* WC-type TaC in P-6m2, neutral H interstitial, 36-atom cell: LDA maximum host-atom displacement 0.045 Å
* Ta2O5 (010) surface in Cmmm, 6.5 Å film: WC ionization potential (IP) 5.64 eV
* BaH2 in Fm-3m, Sr substituting for Ba, 1 in 16: GGA-PBEsol lattice parameter along the a axis 6.243 Å, mean distance between the dopant and its 8 nearest neighbours 2.592 Å, relative change in mean atomic volume -1.426 %
* AlCoAg in I4mm, neutral Ag vacancy, 27-atom cell, from the pure elements: r²SCAN (remark: doubtful: it includes the strain energy of another functional's geometry) formation energy 1.09 eV
* LuSiGeNbO8 in I-4m2: SevenNet-l3i5 (machine-learned potential) Θ_D (elastic) 559.5 K
* 4H-SnSe2 in P63mc, sheet, 1 layer: PBE+D3(BJ) energy of cleavage 0.36 J/m2
* AlCo4Ti in F-43m, In atom occupying an Al lattice site, 1 in 4: GGA-PBEsol substitution energy 1.01 eV
* MoC (10-10) surface in P63/mmc, 10.0 Å film: GGA-PBE (remark: doubtful: it includes the strain energy of another functional's geometry) E_surf 2.16 J/m2
* InAuNiSn in P3m1: GGA-PBEsol ΔE_f -0.24 eV atom⁻¹
* SiC in P63/mmc: GGA-PBEsol lattice parameter along the a axis 2.855 Å, lattice parameter c 4.738 Å
* AgBiPI in R3m, (11-20) surface, 4.1 Å film: PBEsol+D3(BJ) ionization potential (IP) 4.48 eV
* RhLaSi3 (100) surface in I4mm, 6.4 Å film: GGA-PBEsol (remark: doubtful: it includes the strain energy of another functional's geometry) E_surf 1.44 J/m2
* YLa in P63/mmc: r²SCAN D(E) averaged from about 0.2 eV below to about 0.2 eV above E_F 1.377 states/eV per atom, average v_F 2.823 10⁵ m/s
* CoNiB2 in Pmc21, (010) surface, 7.8 Å film: LDA D(E) averaged from about 0.2 eV below to about 0.2 eV above E_F 0.598 states/eV per atom
* InCuSSe (11-20) surface in R3m, 8.0 Å film: HSE ionization potential (IP) 5.45 eV
* Si4C3Ge in P-43m, neutral Ge vacancy, 64-atom cell: r²SCAN (remark: doubtful) D(E) averaged from about 0.4 eV below to about 0.4 eV above E_F 0.043 states/eV per atom
* Ni7ZrHf3Ge6 in R-3m: GGA-PBEsol (remark: doubtful: it includes the strain energy of another functional's geometry) mixing energy relative to Hf4Ni7Ge6 and Zr4Ni7Ge6 in the Im-3m structure -0.812 meV per atom
* WGeSi in I4mm: LDA (remark: doubtful: it includes the strain energy of another functional's geometry) ΔE_f -0.20 eV atom⁻¹
* tetragonal CaC2 (110) surface, 10.8 Å film: SevenNet-l3i5 (machine-learned potential) E_surf 0.33 J/m2
* V2Mo8Ge3Si3 in C2: PET-OMat-S (machine-learned potential) bulk modulus K 216 GPa
* Al3As3N8 in Pm: GGA-PBE D(E) averaged from about 0.4 eV below to about 0.4 eV above E_F 0.044 states/eV per atom
* NiCoB (010) surface in Ima2, 4.9 Å film: r²SCAN (remark: doubtful) work function φ 4.17 eV
* α-quartz GeO2 in P3221, neutral O interstitial, 27-atom cell, Ge-rich: SevenNet-0+D3(BJ) (machine-learned potential) formation energy 4.62 eV
* β-Si3N4 (0001) surface, 5.8 Å film: r²SCAN (remark: doubtful: it includes the strain energy of another functional's geometry) E_surf 2.91 J/m2; vs experimental value: Si3N4 (phase not stated): mean surface energy = 1.8 J/m² (powder, clean, not oxidised)